Computed values

r²SCAN run on RbKGa2H8 (R-3) finished: electron effective mass in the ab plane = 0.72 m₀, c-axis electron effective mass = 0.67 m₀